## an isolated pair of neutral Ni and Cs atoms, lowest electronic state found, classical scattering by the repulsive part of the potential, by centre-of-mass energy
scalar-relativistic MP2 results
remark: not checked against measurements; less sure, as one determinant describes the pair poorly; far from CCSD(T), as second order isn't enough
momentum-transfer cross section at 100 eV: 4.28 Å²
momentum-transfer cross section at 300 eV: 2.78 Å²
momentum-transfer cross section at 1000 eV: 1.57 Å²
momentum-transfer cross section at 3000 eV: 0.830 Å²

## neutral O atom interacting with a neutral Zr atom in vacuum, state: lowest found, energy reference: free atoms
scalar-relativistic Hartree-Fock results
remark: not checked against measurements
interatomic potential energy U(r) at r = 0.45 Å: 902.1 eV
interatomic potential energy U(r) at r = 0.5 Å: 672.8 eV
interatomic potential energy U(r) at r = 0.6 Å: 387.6 eV
interatomic potential energy U(r) at r = 0.7 Å: 221.8 eV
interatomic potential energy U(r) at r = 0.8 Å: 125.2 eV
interatomic potential energy U(r) at r = 0.9 Å: 69.95 eV

## substitutional B at a site 2.3 Å below the Ru(10-11) surface
BEEF-vdW on rescaled rev-vdW-DF2 geometries results
remark: the same calculation in rev-vdW-DF2 missed its lab check on pure metals; a host atom moved far off its site
E_form(B_Ru) with respect to BH3(g) − 3/2 H2(g) and solid Ru: 0.76 eV
energy of segregation from the corresponding site 4.4 Å deep to this site (negative if favorable): -0.27 eV

## Mo substituting for Al at the Σ3 (112)[1-10] symmetric tilt grain boundary in RuAl with the CsCl structure, 0.87 nm² per solute atom
GGA-PBEsol results
remark: not checked against measurements
Rice-Wang change in work of separation per solute atom, solute at its most stable site on either fracture surface (negative if embrittling): 0.48 eV

## N_O in amorphous In-Ga-Zn-O (In:Ga:Zn = 2:2:1), site: O, original bonds: In 2.10/2.11/2.16/2.65 Å, Fermi level: CBM, reference states: ½N2 and ½O2
r²SCAN results
remark: a learned potential made the glass; not checked against measurements, and a related check on crystals missed; one site in one model
charged-state formation energy (q = +1): 5.49 eV
charged-state formation energy (q = -1): 3.68 eV

## dried non-crystalline SiO2 with strained, surface-exposed Si and an areal density of 1.4 free OH per nm², band of the rock of CH3 bonded to Si (mixed with the antisymmetric Si-C stretch of CH3 bonded to Si; the 2nd highest in wavenumber of 3 such; 2 modes per cell) at the reacting site after the step O-H* + SiMe3(NMe2) → O-SiMe3* + HNMe2, lateral cell size 1.5 nm²
r2SCAN+rVV10 results
remark: such values missed their lab check in r2SCAN+rVV10; one small patch, and a learned potential made the glass; the product may have lower forms
harmonic freq. (intensity-weighted avg.): 768 cm^-1
harmonic vibrational frequency upon H-to-D isotopic substitution: 626 cm^-1

## Al(CH3)3* + IrF6* → Al(CH3)3F* + IrF5* on IrAl(110) (Al/Ir termination)
harmonic transition-state theory on rev-vdW-DF2 results
remark: this method missed its lab check on barriers; the barrier may be far too high, as the path may not begin at the reactant's lowest pose; only an estimate, as no saddle converged
log10 of the backward rate constant in site⁻¹ s⁻¹ at 300 °C and unit coverages: -18.0

## free-standing HfO2 slab (parent phase: antipolar orthorhombic Pbca, orientation: (100), cation layers: 6), top and bottom surfaces each with 1 O swapped for as many NH per 26 Å², Miller indices of the 10.0 × 5.2 × 5.0 Å cell
HSE06 on r2SCAN+rVV10 geometries results
remark: not checked against measurements
surface formation energy (mean of both faces, relative to the crystal and free NH3 and H2O at 0 K): 2.58 J/m²
energy with respect to the bulk monoclinic (P21/c) phase and isolated NH3 and H2O molecules at 0 K: 763.2 meV per cation
energy of the parent bulk crystal relative to the bulk monoclinic (P21/c) phase: 57.8 meV per cation
reaction energy relative to the bare film per O replaced by NH, with NH3 consumed and H2O released (negative if favorable): 1.031 eV

## the reaction Ta(CH3)2Cl* → Ta(CH3)2* + Cl* on Si-terminated TaSi2(10-12)
RPBE//rev-vdW-DF2 results
remark: this method puts whole depositions too far uphill; the surface itself rearranges
surface reaction energy ΔE, each adsorbate in its own cell: 0.13 eV

## vapor-phase NH3 addition to RuOF4 producing Ru(NH2)(OH)F4
ωB97X-D3(BJ) results
remark: spin-contaminated
entropy change of the reaction at 298 K and 1 bar: -110.6 J/(mol K)
vibrational zero-point term in ΔrH: -0.8 kJ mol⁻¹

## gaseous BH2, name: boron dihydride
ωB97M-V//ωB97X-D3(BJ) results
remark: not checked against measurements; a ground state's spin is unsure
adiabatic electron affinity: 0.27 eV
vertical electron detachment energy of the anion: 0.26 eV

## Cu2O(100) with 5.6 bridging OH/nm² (model of native copper oxide), reaction [C2H3O2]* + Hf(NMe2)4 → NMe2* + [C2H3O2]Hf(NMe2)3* (Hf(NMe2)4 = tetrakis(dimethylamido)hafnium) at a full inhibitor layer of acetic acid (bound by AcOH + OH* → C2H3O2* + H2O; 5.6 per nm²), lateral cell area: 1.43 nm²
rev-vdW-DF2//r2SCAN+rVV10 results
remark: not checked against measurements; in the adsorbed product the ligand only bridges to the surface
final-state energy with products adsorbed, relative to reactants at infinite separation: 0.34 eV

## a-InGaO (In:Ga = 1:1), Ga atom (bonded to 4 O; 3.77 Å from the defect) at an O vacancy holding two H (charge 0; as two H on metals; the missing O was bonded to 1 In and 2 Ga; nearest metals Ga at 1.9 Å, Ga at 2.0 Å, In at 2.2 Å, In at 3.5 Å and Ga at 3.7 Å)
r²SCAN results
remark: not checked against measurements; a learned potential made the glass; with the core hole its sign may differ
initial-state Ga 1s core-level binding energy shift relative to the Ga average in the defect-free film: -0.08 eV
initial-state Ga 1s core-level binding energy shift relative to the same atom in the defect-free structure: -0.06 eV

## Si at the coincidence interface of Rh(111) with Ta-terminated WC-type TaN(0001), one solute atom per 1.00 nm², matched at 16:13 surface cells, rotated by 13.9°, TaN strained by 1.5% and 1.5%
RPBE results
remark: the same calculation in r2SCAN missed its lab check; an idealized interface, with no sites tried inside the TaN; the conductor would break within itself first
Rice-Wang change in work of separation per solute atom, solute on the TaN fracture surface (negative if embrittling): 0.44 eV

## TiN(001)/m-HfO2(010)/TiN(001) (+7.5 O/nm²), O atom (bonded to 2 Ti at 1.73 to 2.19 Å and 1 Hf at 2.10 Å; 3.0 Å from the defect's centre; 2.1 Å into the monoclinic HfO2(010) from the electrode's outer plane) at Al on Hf's site (3.4 Å into the monoclinic HfO2(010) from the electrode's outer plane) in a stack
r2SCAN ΔSCF results
remark: atoms' shifts narrowly missed their lab check; one small model of the interface
O 1s core-level shift relative to the same atom in the defect-free structure: 0.04 eV

## gas-phase DEA reaction NH2Cl + e⁻ → NH2 + Cl⁻
ωB97M-V//ωB97X-D3(BJ) results
remark: not checked against measurements
thermodynamic threshold (T = 0 K): -0.97 eV